DFT results

crystal, space group, system, method, remark, E_strained − E_unstrained [meV per atom], average of the two in-plane principal stresses (tension taken as positive) [GPa]
tetragonal Pb₂TiSnO₆, I4mm, -1% biaxial strain in the (001) plane, MACE-MPA-0 (machine-learned potential), doubtful: it relaxed to a cell whose proportions differ from the given one's by over 8%, -4.140, 4.686